{"compound": "4-atom Al cluster on the Cu(100) surface", "system": "energetically preferred 3D or upright adsorption geometry", "method": "r2SCAN+rVV10", "shortest Al-Al distance in the cluster [angstrom]": 2.58, "shortest adsorbate–Cu(surface) distance [angstrom]": 2.38, "net Hirshfeld spin moment of the cluster [Bohr magnetons]": 0.0, "binding energy of the cluster to the surface, relative to the free cluster in the same frozen geometry (positive if bound) [eV]": 8.42}
{"compound": "bare (-111)-oriented monoclinic HfO2 surface", "system": "ordered monolayer of the thiol C12H26S (R-SH → RS* + H*, R = dodecyl, H* on a surface anion)", "method": "rev-vdW-DF2", "remark": "not checked against measurements; a small difference, which magnifies errors; at one density or more, protons moved, so the layer isn't quite the equation's product", "energy change per molecule added on taking the packing density from 2.29 to 4.58 per nm² (negative if energy is released) [eV]": -1.6}
{"compound": "amorphous Si3N4 film surface with NH2 and NH site densities of 4.3 and 4.3 nm⁻², respectively", "system": "reaction [C6H4N3]* + Ru(EtCp)2 → EtCp* + [C6H4N3]Ru(EtCp) (Ru(EtCp)2 = bis(ethylcyclopentadienyl)ruthenium) at a full inhibitor layer of benzotriazole (bound by benzotriazole + NH2* → C6H4N3* + NH3; 3.4 per nm²), slab cell with a surface area of 1.16 nm²", "method": "rev-vdW-DF2//r2SCAN+rVV10", "remark": "not checked against measurements; from a constrained structure, not a true saddle; its edge-sharing tetrahedra may be unusually reactive; one patch of a glass that a learned potential made; the slab has a lower form", "transition-state energy relative to the separated reactants [eV]": 7.91, "Ea from the adsorbed state [eV]": 8.54}
{"compound": "gas-phase reaction WBr5 + NH3 → WBr4(NH2) + HBr", "method": "r2SCAN-D4//PBE0-D3(BJ)", "remark": "not checked against measurements; spin-orbit coupling is treated only roughly", "ΔH_rxn at 298 K [kJ/mol]": -7.3}
{"compound": "amorphous InGaZnO4 of low density (5.53 g/cm³)", "system": "Ga atom (bonded to 4 O at 1.83 to 1.86 Å), defect-free, quenched sample 3", "method": "r2SCAN with semicore states", "remark": "such values missed their lab check; a learned potential made the glass", "NQCC C_Q for Ga-71 [MHz]": 17.6}
{"compound": "amorphous indium gallium zinc oxide with an atomic ratio of In:Ga:Zn = 10:1:1", "system": "O atom (bonded to 2 In and 1 Ga; 2.77 Å from the defect) at an O vacancy holding one H (charge +1; as H on metal; the missing O was bonded to 3 In; nearest metals In at 1.8 Å, In at 2.2 Å, In at 2.3 Å, In at 3.2 Å and In at 3.6 Å)", "method": "r2SCAN", "remark": "not checked against measurements; a learned potential made the glass; without the cell's charged background, about 0.2 eV higher per unit of positive charge; with the core hole its sign may differ", "initial-state ΔBE(O 1s) vs. the O mean in the defect-free film [eV]": 0.38, "defect-induced initial-state shift in the O 1s binding energy of the same atom [eV]": 0.34}
{"compound": "substitutional Cu at the Mo site 2.4 Å below the Si-terminated (10-11) surface of hexagonal MoSi2", "method": "rev-vdW-DF2", "remark": "this method missed its lab check on pure metals", "E_sub (Cu replacing Mo, solid Cu and Mo as references) [eV]": 2.08, "energy of the impurity at this site relative to the same kind of site 4.6 Å deep (negative means more stable here) [eV]": -0.66}
{"compound": "Si-terminated ZrSi2(021) surface with an adsorbed N(CH3)2 layer (lattice constants c < a < b)", "system": "lateral cell area: 0.92 nm²", "method": "RPBE//rev-vdW-DF2", "remark": "not checked against measurements; the surface itself rearranges; a forced packing, past saturation", "mean formation energy per adsorbate at 6.6 per nm², referenced to CH4(g), NH3(g) and H2(g) [eV]": 3.28}
{"compound": "the gas-phase reaction LaCl2(OMe) → LaCl2 + OMe", "method": "CCSD(T)//PBE0-D3(BJ)", "remark": "not checked against measurements", "bond dissociation enthalpy at 298 K [kJ/mol]": 487.9}
{"compound": "As1 Ga1", "system": "hydrogen at an interstitial site", "method": "DD-RSH-CAM", "remark": "spin-orbit coupling matters here, and is left out; this method missed its lab check", "(-1/+1) transition level above the valence band [eV]": 0.89, "(-1/+1) transition level below the conduction band [eV]": 0.68}
{"compound": "isolated He atom on unsupported monolayer WS2 (1H phase) with one upper-surface S vacancy", "system": "in its physisorption well on the upper side", "method": "HSE06-D3(BJ) on r2SCAN+rVV10 geometries", "calculated E_gap(Γ) for a sheet supercell of 80 atoms [eV]": 1.94}
{"compound": "clean (110) surface of NiAl", "system": "surface Al atom (bonded to 6 Ni and 2 Al, and to O of the adsorbate; 0.2 Å above the adsorbate-free surface's top heavy atom) beside reacted MoOCl4 (split into Cl3MoO (on Al and Ni) and Cl (on Al and Ni)), surface coverage 1.08 nm⁻²", "method": "RPBE ΔSCF on r2SCAN+rVV10 geometries", "remark": "its lab check passed, but had no case like this; other products may be lower", "Al 2p3/2 core-level shift with respect to the substrate line [eV]": 0.49}
{"compound": "cubic SrTiO3", "space_group": "Pm-3m", "system": "N on O's site, with the pure elements as reservoirs", "method": "rev-vdW-DF2 with HSE06 band edges", "remark": "not checked against measurements", "defect formation energy at mid-gap [eV]": 4.87, "defect charge state q (EF at midgap) [e]": -1}
{"compound": "chromium atom replacing platinum in a free-standing 1T-PtSe2 monolayer", "method": "rev-vdW-DF2", "remark": "its spin or shape changed in this method; such values missed their lab check", "(0/+1) donor level above the valence band [eV]": -0.14, "donor ionization energy (0/+1) [eV]": 1.44, "absolute (+1/0) transition level (vacuum level = 0) [eV]": -6.00}
{"compound": "hydroxylated wurtzite ZnO(0001) (5.6 bridging OH/nm²)", "system": "band of the Si-O stretch of O bonded to Si and two Zn (one mode per cell) at the reacting site after the step O-H* + SiMe3(NMe2) → O-SiMe3* + HNMe2, A_cell = 1.1 nm²", "method": "r2SCAN+rVV10", "remark": "the slab has an unscreened polarization field; the product may have lower forms", "mean bond length ⟨r⟩ of the stretching bonds [angstrom]": 1.630, "Cartesian IFC between the bonded atoms in the bond direction [eV/Å²]": 26.3, "relative weight of the specified vibration in the band [%]": 69}
{"compound": "B3 AlP", "system": "oxygen substituting for phosphorus, q = -1, with off-site relaxation of the oxygen atom", "method": "r2SCAN", "O displacement from the ideal lattice site [angstrom]": 0.84}